Within r²SCAN, substitutional arsenic on the silicon site in Ta2Si (No. 140) (doped with 25% arsenic) is found to have a density of states within about 0.4 eV of the Fermi level of 0.571 states/eV per atom.
Within PBEsol, Hf2CoCu (No. 123) is found to have a density of states within about 0.4 eV of the Fermi level of 0.873 states/eV per atom.
Within revPBE, neutral interstitial hydrogen in rock-salt ZrN (simulation box of 32 atoms) is found to have a density of states within about 0.4 eV of the Fermi level of 0.316 states/eV per atom.
Within PBEsol, PdPtCd4MgZn (No. 42) is found to have a density of states within about 0.4 eV of the Fermi level of 0.367 states/eV per atom.
RuCo3GeSi3 (R3) was studied in PBE, where its density of states within about 0.4 eV of the Fermi level equals 0.530 states/eV per atom, its spin polarisation near the Fermi level equals -28.46 % and its largest spin moment on one atom equals 0.316 μB.
Zr substituting for W in NbWCN (Pmm2) (under -4.5% of biaxial strain in the (010) plane (on the ordered crystal's own axes), 1 in 8) was studied in PBEsol, where its density of states within about 0.4 eV of the Fermi level equals 0.199 states/eV per atom.
Within PBE, AuCuAl4 (Cmme) is found to have a density of states within about 0.4 eV of the Fermi level of 0.342 states/eV per atom.
Substitutional nitrogen on the carbon site (site 4 of 5) in Al4HfZrC5 (No. 160) (doped with 20% nitrogen) was studied in PBEsol, where its density of states within about 0.4 eV of the Fermi level equals 0.084 states/eV per atom.
TaW3GeSi7 (No. 8) was studied in LDA, where its density of states within about 0.4 eV of the Fermi level equals 0.225 states/eV per atom.
Within r2SCAN+rVV10, TaMoS4 (No. 187) is found to have a density of states within about 0.4 eV of the Fermi level of 0.315 states/eV per atom.
Substitutional bismuth on the silicon site (site 2 of 5) in ordered Si2.5Ge0.5C2 (No. 8) (1 out of 15) was studied in rev-vdW-DF2, where its density of states within about 0.4 eV of the Fermi level equals 0.147 states/eV per atom.
Within r²SCAN, ReAl6 (Cmcm) is found to have a density of states within about 0.4 eV of the Fermi level of 0.232 states/eV per atom.
Within r²SCAN, SrPd2AsP (No. 107) is found to have a density of states within about 0.4 eV of the Fermi level of 0.411 states/eV per atom.
A neutral vacant oxygen site in LiNiOS (No. 156) (simulation box of 36 atoms) was studied in PBEsol, where its density of states within about 0.4 eV of the Fermi level equals 0.515 states/eV per atom, its spin polarisation near the Fermi level equals 0.49 %, its net spin moment of the cell equals 1.135 μB and its largest spin moment on one atom equals 0.425 μB.
CoAgAl2 (No. 123) (-2.4% biaxial strain in the (001) plane, indexed on the ordered cell) was studied in PBEsol, where its density of states within about 0.4 eV of the Fermi level equals 0.398 states/eV per atom, its spin polarisation near the Fermi level equals 9.97 % and its largest spin moment on one atom equals 0.412 μB.
ordered TiGe0.5Si1.5 (No. 13) was studied in PBE, where its density of states within about 0.4 eV of the Fermi level equals 0.357 states/eV per atom.
Within SCAN, corundum-type Ti2O3 (No. 167) (remark: doubtful) is found to have a density of states within about 0.4 eV of the Fermi level of 0.408 states/eV per atom.
Within PBE, ordered Sn0.5Ge0.5 (No. 69) (biaxially strained by +3% in the (001) plane) is found to have a density of states within about 0.4 eV of the Fermi level of 0.468 states/eV per atom.
Substitutional gold on the palladium site (4-fold site) in Pd2Si (No. 62) (1 out of 16) was studied in r2SCAN+rVV10, where its density of states within about 0.4 eV of the Fermi level equals 0.169 states/eV per atom.
A neutral selenium antisite on the molybdenum site in NbMoSe4 (No. 8) (simulation box of 36 atoms) was studied in GFN1-xTB (tight binding), where its density of states within about 0.4 eV of the Fermi level equals 0.652 states/eV per atom.
Si3CGe2 (No. 156) was studied in SCAN, where its density of states within about 0.4 eV of the Fermi level equals 0.111 states/eV per atom.
Substitutional tantalum on the titanium site (site 1 of 2) in HfWTi2O8 (No. 6) (1 out of 8) was studied in PBEsol, where its density of states within about 0.4 eV of the Fermi level equals 0.145 states/eV per atom.
Substitutional boron on the nitrogen site in HfNbCN (No. 160) (1 out of 7) was studied in LDA, where its density of states within about 0.4 eV of the Fermi level equals 0.299 states/eV per atom.
Within BLYP, TiHfCN (R3m) is found to have a density of states within about 0.4 eV of the Fermi level of 0.309 states/eV per atom.
Within PBE, ordered Ge0.5Si2.5P2N2 (No. 6) is found to have a density of states within about 0.4 eV of the Fermi level of 0.078 states/eV per atom.
A neutral vacant lithium site in LiAg2 (No. 10) (simulation box of 24 atoms) was studied in BLYP, where its density of states within about 0.4 eV of the Fermi level equals 0.260 states/eV per atom.
Bi2SbSe3 (No. 164) was studied in LDA, where its density of states within about 0.4 eV of the Fermi level equals 0.525 states/eV per atom.
Within PBEsol, substitutional copper on the manganese site in TaMnRuAl (No. 216) (doped with 25% copper) (remark: doubtful) is found to have a density of states within about 0.4 eV of the Fermi level of 0.557 states/eV per atom.
Substitutional gold on the nickel site in NiCoSi4 (No. 166) (1 out of 4) was studied in LDA, where its density of states within about 0.4 eV of the Fermi level equals 0.209 states/eV per atom.
Within PBEsol, substitutional nickel in fcc Pt (doped with 12.5% nickel) is found to have a density of states within about 0.4 eV of the Fermi level of 1.430 states/eV per atom, a spin polarisation near the Fermi level of -22.82 % and a largest spin moment on one atom of 0.907 μB.
Within r²SCAN, ordered Hf0.6Zr0.4N (No. 166) is found to have a density of states within about 0.4 eV of the Fermi level of 0.302 states/eV per atom.
Within PBE, Pb substituting for Ag in α′-Ag3In (Pm-3m) (1 in 24) is found to have a density of states within about 0.4 eV of the Fermi level of 0.306 states/eV per atom.